Computed values

Within DFT (r2SCAN), V_O in a-In-Ga-Zn-O (In:Ga:Zn = 1:1:4) (remark: a learned potential made the glass; probably too shallow; leaves out levels buried in the valence band; some of its traps are shallow in r2SCAN, and may ionise in a larger cell) is found to have a site-to-site spread (SD) of the occupied defect Kohn-Sham eigenvalue, charge state 0 of 0.30 eV.

Within PBEsol on r²SCAN+rVV10 geometries, C-substituted rutile TiO$_2$ (1 C_Ti per 8-f.u. cell) (stress-free, space group Cm, the ideal rutile cell's axes a ≤ b) (remark: this method missed its lab check) is found to have an ε$_∞$ along a of 5.91, a clamped-ion permittivity along the b axis of 6.09 and an ε^∞_cc of 7.41.

Within DFT (r2SCAN), wz-GaN:Ca,Ta with 25% Ca and 12.5% Ta as percentages of all cation sites (stress-free, one quasi-random Ga30Ca12Ta6N48 cell, single domain) (remark: the same calculation in r2SCAN+rVV10 missed its lab check) is found to have a piezoelectric coefficient d$_{31}$ of -3.2 pm/V and a piezoelectric coefficient d$_{15}$ of -8.2 pm/V.

The initial uptake of bis(ethylcyclopentadienyl)ruthenium after the inhibitor isopropanol (100 Pa; a layer with a one-molecule gap in each cell wherever it stays) on adsorbate-free TiN(100) versus a-Si$_3$N$_4$ with coverages of 4.3 NH$_2$ nm⁻² and 4.3 NH nm⁻² (precursor at 10 Pa) was studied in transition-state theory on optB88-vdW//r²SCAN+rVV10 (no better than guessing on published processes) (remark: r2SCAN+rVV10 missed its lab check on sticking probabilities; first steps on ideal surfaces, not a film's selectivity; one patch of a glass that a learned potential made; the slab has a lower form; this approach missed its lab check on selectivity; uptake on Si3N4 is rough; uptake on TiN(100) is rough), where its orders of magnitude in uptake-rate ratio, TiN(100) over Si$_3$N$_4$, at 150 °C equals 1.3, its orders of magnitude in uptake-rate ratio, TiN(100) over Si$_3$N$_4$, at 250 °C equals 1.2 and its orders of magnitude in uptake-rate ratio, TiN(100) over Si$_3$N$_4$, at 350 °C equals 1.1.